DFT results

## monoclinic AgHSe [Cc, monoclinic]
optB88-vdW results
directionally averaged hole effective mass (harmonic mean): 0.380 m_0

## monoclinic Bi$_2$In$_2$Te$_3$S$_3$ [Pm, monoclinic]
r²SCAN+D3(BJ) results
cell volume per atom: 28.9 Å3/atom

## orthorhombic silver indium telluride [Pmc2$_1$, orthorhombic]
B1WC results
theoretical E$_g$: 0.75 eV
expt.: AgInTe2 (I-42d): band gap 0.99 eV (300 K, indirect, absorption)

## triclinic Ti$_4$CoNi$_3$ [P$\bar{1}$, triclinic], P$\bar{1}$ chemical order, 38% hetero-pairs
PET-OMat-S (machine-learned potential) results
total energy with respect to the Cm configuration with 50% unlike-atom pairs: -3.623 meV atom⁻¹

## orthorhombic Ba$_2$ScNbO$_6$ [Amm2, orthorhombic], -1.5% isotropic strain within the (010) plane
HSE06 hybrid DFT results
theoretical direct gap E$_g$,dir: 2.572 eV

## tetragonal MoMn$_2$Al$_5$ [I4/mmm, tetragonal], under uniaxial strain of -4.5% in the [100] direction
r2SCAN meta-GGA results
N(E) within ~0.2 eV of E$_F$: 0.460 states/eV per atom
spin polarisation of the electronic states near the Fermi level: 13.54 %
maximum local spin moment: 2.772 Bohr magnetons
strain energy E$_s$: 11.55 meV atom⁻¹
uniaxial stress (tension positive): -4.748 GPa

## HgMg3Se2Te2 [R3m]
MACE-MPA-0 (machine-learned potential) results
G$_{VRH}$: 13.85 GPa
modulus of elasticity (Hill average): 37.09 GPa
elastic tensor component C$_{11}$: 62.02 GPa
elastic tensor component C$_{12}$: 28.98 GPa
elastic tensor component C$_{13}$: 24.46 GPa
elastic tensor component C$_{33}$: 64.68 GPa

## orthorhombic WPt$_6$Ti$_5$ [Cmmm, orthorhombic], with the lattice vectors of WRu$_6$Ti$_5$
DFT (PBEsol) results
theoretical E$_g$: 0.00 eV

## tetragonal Sr$_2$Pt$_4$SnGeSi$_2$ [P$\bar{4}$m2, tetragonal]
HSE06 hybrid DFT results
theoretical E$_g$: 0.00 eV

## triclinic C$_{12}$H$_{16}$Cl$_2$CuN$_4$O$_8$ [P$\bar{1}$, triclinic]
SCAN+rVV10 results
maximum local spin moment: 0.630 Bohr magnetons

## rhombohedral sodium chromate [R$\bar{3}$, rhombohedral], +0.5% isotropic strain within the (0001) plane
DFT-LDA results
strain energy E$_s$: 0.202 meV atom⁻¹
⟨σ$_∥$⟩ (tension positive): 0.433 GPa

## hexagonal Pt$_2$Si$_3$ [P6$_3$/mmc, hexagonal], under an applied pressure of 4 GPa
AM05 results
N(E) within ~0.2 eV of E$_F$: 0.272 states/eV per atom

## orthorhombic TiAg$_6$Al$_5$ [Cmmm, orthorhombic], with the lattice vectors of TiRu$_6$Al$_5$
optPBE-vdW results
N(E) within ~0.4 eV of E$_F$: 0.465 states/eV per atom

## trigonal GaSF [P3m1, trigonal], under an applied pressure of 1 GPa
DD-r²SCANH results
theoretical direct gap E$_g$,dir: 5.720 eV

## tetragonal Sc$_2$Ag$_5$ [I4/mmm, tetragonal]
DFT (PBEsol) results
cell volume per atom: 18.4 Å3/atom

## CdF2 [Pnma], +1% biaxial strain in the (010) plane
HSE06+BSE results
index of refraction at 589 nm (excitons included): 1.723
expt.: unstrained CdF2 (C1 (fluorite), Fm-3m): refractive index 1.56 (at 589 nm)